According to harmonic transition-state theory on optB88-vdW//rev-vdW-DF2, the reaction Rh(EtCp)(cod)* → Rh(cyclo[C(CHCH3)CHCHCHCH])(cod)* + H* on Rh(111) precovered with 10.2 H per nm² (1.57 nm² cell, cod: 1,5-cyclooctadiene) (remark: the same calculation in rev-vdW-DF2 missed its lab check on clean surfaces' barriers; may be too fast, as any rise to the separated fragments isn't counted) has a log10 of the forward rate constant in s⁻¹ (200 °C) of 8.1, a log10 of the forward rate constant in s⁻¹ (300 °C) of 8.9 and a log10 of the forward rate constant in s⁻¹ (400 °C) of 9.5.
According to harmonic transition-state theory on r2SCAN+rVV10//rev-vdW-DF2, the reaction BH3* → BH2* + H* on Mo(110) precovered with 2.7 N(CH3)2 per nm² (1.12 nm² cell) (remark: the same calculation in rev-vdW-DF2 missed its lab check on clean surfaces' barriers) has a log10 of the forward rate constant in s⁻¹ (200 °C) of 11.2, a log10 of the forward rate constant in s⁻¹ (300 °C) of 11.6, a log10 of the forward rate constant in s⁻¹ (400 °C) of 11.9 and a log10 of the backward rate constant in s⁻¹ (300 °C, per site at unit coverages) of 7.4.